the dhcp La (10-10) surface (P63/mmc) was studied in r²SCAN, where its WF equals 3.08 eV. As measured, La (P63/mmc) has a work function of 3.3 eV (thermal work function).
Within r²SCAN, the orthorhombic Y-Pd compound Y3Pd (110) surface (Pnma) is found to have a WF of 3.35 eV.
The (0001) surface of CsHf2Zr2N5 (P-3m1) was studied in r2SCAN+rVV10, where its WF equals 2.35 eV.
the orthorhombic beryllium zirconium telluride BeZrTe (010) surface (Cmcm) was studied in r2SCAN+rVV10, where its WF equals 4.16 eV.
the tetragonal Ti-W-Fe-Al compound TiWFe4Al2 (103) surface (P4/mmm) (spin polarization neglected) was studied in r²SCAN, where its WF equals 3.87 eV.
the hexagonal thulium hafnium nitride TmHfN2 (10-10) surface (P63/mmc) was studied in r²SCAN, where its WF equals 3.30 eV.
Within r²SCAN, the hexagonal titanium tantalum nitride TiTa4N5 (10-10) surface (P63/mmc) is found to have a WF of 4.66 eV.
the monoclinic Zn12As7Te2 (40-1) surface (C2/m) was studied in PBEsol, where its WF equals 4.88 eV.
Within r²SCAN, the (221) surface of Ti2WNi (Fm-3m) (no spin) is found to have a WF of 4.07 eV.
Within r²SCAN, the (302) surface of Zr3Pd4P3 (Pnma) is found to have a WF of 4.57 eV.
Within r²SCAN, the monoclinic Mn-Fe-Ga compound MnFe3Ga (112) surface (P21/m) is found to have a WF of 4.49 eV.
the orthorhombic iron gallium boride Fe3GaB4 (110) surface (Pmmm) was studied in r²SCAN, where its WF equals 4.72 eV.
Within r²SCAN, the (021) surface of LaNiGa7 (Cmcm) (no spin) is found to have a WF of 3.54 eV.
the tetragonal Ba-Bi compound Ba2Bi (101) surface (I4/mmm) was studied in PBEsol, where its WF equals 2.16 eV.
Within r²SCAN, the cubic Fe-Ni-Al compound FeNiAl2 (110) surface (Fm-3m) is found to have a WF of 4.77 eV.
the tetragonal lithium niobium nickel antimonide Li2NbNi5Sb2 (001) surface (I4/mmm) (spin polarization neglected) was studied in r²SCAN, where its WF equals 3.43 eV.
the trigonal scandium titanium germanide Sc4TiGe3 (2-1-12) surface (P-31m) was studied in r²SCAN, where its WF equals 3.67 eV.
the monoclinic niobium arsenide NbAs2 (10-1) surface (C2/m) was studied in r²SCAN, where its WF equals 5.11 eV.
Within r²SCAN, the (0001) surface of Ti4Ta2Ge3C4 (P-6m2) is found to have a WF of 5.56 eV.
Within PBEsol, the (310) surface of Hf2In4Sn (P4/mbm) is found to have a WF of 4.13 eV.
Within r²SCAN, the (112) surface of Th5AgIn2 (I4/mcm) is found to have a WF of 3.42 eV.
Within r²SCAN, the (123) surface of Mn5Co6Si (Immm) is found to have a WF of 4.47 eV.
the orthorhombic iridium vanadium oxide IrVO4 (010) surface (Cmmm) was studied in r²SCAN, where its WF equals 6.28 eV.
the trigonal Zr3C2Sb2 (0001) surface (P-3m1) was studied in r²SCAN, where its WF equals 4.89 eV.
The (112) surface of ThZrBi (I4/mmm) was studied in PBEsol, where its WF equals 3.62 eV.
Within r²SCAN, the monoclinic Pt-Sn compound Pt7Sn3 (001) surface (C2/m) is found to have a WF of 4.40 eV.
The (0001) surface of Y6Zr3N8F2 (R-3m) was studied in r2SCAN+rVV10, where its WF equals 2.77 eV.
the orthorhombic hafnium cobalt silicide HfCoSi (101) surface (Pnma) was studied in r²SCAN, where its WF equals 3.62 eV.
The (0001) surface of Ti2Ga3N (P-3m1) was studied in r2SCAN+rVV10, where its WF equals 4.58 eV.
Within r2SCAN+rVV10, the orthorhombic magnesium rhodium antimonide MgRhSb (112) surface (Pnma) is found to have a WF of 4.26 eV.
Within PBEsol, the orthorhombic titanium gallium aluminum germanide Ti2GaAl4Ge (001) surface (Cmmm) is found to have a WF of 4.13 eV.
Within r²SCAN, the orthorhombic cesium rhenium oxide CsRe2O6 (150) surface (Cmmm) is found to have a WF of 4.85 eV.